- B4AsPSb2 [#111]: MACE-MPA-0 (machine-learned potential) energy of mixing from B2AsSb and B2PSb in the P-4m2 structure -9.340 meV/atom